First-principles data

| compound | space group | system | functional | remark | result |
|---|---|---|---|---|---|
| ScLiO2 | P6_3/mmc | - | optB88-vdW | - | mean electron mass 0.57 electron masses |
| Ca2RhNiGe2 | P-4m2 | - | PET-OMat-S (machine-learned potential) | - | elastic constant C44 37.10 GPa; Poisson's ratio (Hill average) 0.283; longitudinal speed of sound in a polycrystal 4.276 km/s; transverse speed of sound in a polycrystal 2.351 km/s; elastic Debye temperature 287.7 K |
| Cd2ThS4 | Cmmm | - | MGGAC | - | hole mass (harmonic mean over directions) 0.548 m_e |
| Cd2HgZnSe3S | Pmm2 | +2.4% equibiaxial strain in (001) | HSE06 | - | calculated band gap 1.17 eV |
| MgHg3Te4 | P-4m2 | - | r2SCAN | - | lattice constant a 4.642 Å; lattice constant c 13.01 Å; density 6.730 g/cm³; mean distance to the nearest neighbour 2.826 Å |
| BaTiNiAs2 | I-4m2 | - | PET-OMat-S (machine-learned potential) | - | energy of formation -0.88 eV per atom |
| AgCuAl2Te4 | I-42m | - | HSE06 | - | mean electron mass 0.15 electron masses |
| Ga2AlPAs2 | Cm | - | r2SCAN | without LO-TO splitting | top optical phonon 422 cm⁻¹ |
| NbCoRuSi2 | I-4m2 | - | r2SCAN | - | volume 13.8 Å³ per atom |
| ZnBi2F8 | C2/m | - | HSE06 | - | lattice constant a 9.918 Å; lattice constant b 7.307 Å; lattice constant c 4.816 Å; density 6.462 g/cm³; mean distance to the nearest neighbour 2.082 Å; β of the conventional cell 110.7 ° |
| Zr3Hf2TiGe2Si | Amm2 | - | rMS-RPBEl | - | density of states within about 0.4 eV of the Fermi level 0.647 states/eV per atom; energy of mixing from Zr3Ti3Ge2Si and Zr3Hf3Ge2Si in the P-62m structure 5.516 meV/atom |
| TaHf2AlB8 | P6/mmm | - | MS2 | - | density of states within about 0.4 eV of the Fermi level 0.179 states/eV per atom |
| Zr2N2S | I4/mmm | - | rSCAN | - | calculated smallest direct gap 1.533 eV |
| HfNb2WP4 | Pmm2 | - | PBEsol | - | elastic Debye temperature 475.4 K |
| Mg2BN2I | C2/c | - | PBEsol+SOC | - | lowest optical phonon at the zone centre (negative if imaginary) 56.25 cm⁻¹ |
| HfZrNi2 | Amm2 | - | HSEsol+SOC | - | calculated band gap 0.00 eV |
| BeGeSb2 | I-42d | - | optPBE-vdW | doubtful: the gap is so narrow that the bands may be crossed or inverted | calculated band gap 0.08 eV |
| In2ScAl2N5 | R3m | - | PBEsol | - | hole mass (harmonic mean over directions) 0.639 m_e; shear modulus (Hill average) 61.53 GPa; Young's modulus (Hill average) 163.4 GPa; elastic constant C11 262.8 GPa; elastic constant C12 108.3 GPa |
| La2Au | Immm | - | r2SCAN | - | volume 32.6 Å³ per atom |
| Mg3SeS2 | Cmcm | - | LDA | - | mean electronic relative permittivity 5.936; long-wavelength refractive index (mean over directions) 2.436 |
| NiAs-type IrSn | P6_3/mmc | +0.5% equibiaxial strain in (11-20) | HSE06 | - | calculated band gap 0.00 eV |
| Ag4TeSe5 | I4/m | - | SevenNet-l3i5 (machine-learned potential) | - | bulk modulus 58 GPa |
| SbGa3N3As | Cm | - | PBEsol | doubtful: the gap is so narrow that the bands may be crossed or inverted | calculated smallest direct gap 0.045 eV |
| CaGeP2O8 | C2/m | - | PBEsol | without LO-TO splitting | top optical phonon 1180 cm⁻¹ |